[TASK] Si dangling bond (two C, one N back bonds) with the Si exchanged for B, near the nitrided SiO2–4H-SiC(11-20) interface, 0.7 Å into the 4H-SiC from interface 1 (remark: one site in one model; shallow levels aren't counted): q (stable for all EF in the 4H-SiC gap) = 0.00 e